Q: What does RPBE give for In diffusion in bulk Cu (remark: the same calculation in r2SCAN missed its lab check)?
A: The migration barrier of the pair of substitutional In and a vacancy on Cu sites is 0.71 eV.